beta-trigermanium tetranitride, neutral interstitial fluorine, N-rich environment, 28 atoms per supercell | PBE | E_f: -0.54 eV
Si7C [P-43m, no. 215], neutral carbon monovacancy, Si-rich environment, 32 atoms per supercell | optB88-vdW (remark: doubtful: it includes the strain energy of another functional's geometry) | E_f: 3.39 eV
Sn2Si3Ge5 [Cm], neutral Si vacancy (next to 4 Ge), 30-atom cell, from the pure elements | PET-OMAD-S (machine-learned potential) | E_f: 2.15 eV
SnGeSiN4 [Cm, no. 8], neutral germanium monovacancy (6-fold site), 28-atom supercell, referenced to the pure elements | vdW-DF (remark: doubtful: it includes the strain energy of another functional's geometry) | E_f: 4.67 eV
intermetallic VFe2Al [Fm-3m, no. 225], neutral iron-on-aluminum antisite defect, 32-atom supercell, referenced to the pure elements | PBEsol | E_f: 1.69 eV
Al5GaNP2As3 [Cm, no. 8], neutral phosphorus-on-arsenic antisite defect (site 2 of 3), 36-atom supercell, referenced to the pure elements | r2SCAN+SOC (remark: doubtful: it includes the strain energy of another functional's geometry) | E_f: -0.27 eV
Ti2NbCN2 [Amm2], neutral N-on-C antisite (next to 2 Nb and 4 Ti), 24-atom cell, from the pure elements | r2SCAN | E_f: -1.43 eV
Y2HfSiO7 [Cm, no. 8], neutral hafnium self-interstitial, 33-atom supercell, referenced to the pure elements | LDA (remark: doubtful: it includes the strain energy of another functional's geometry) | E_f: 3.56 eV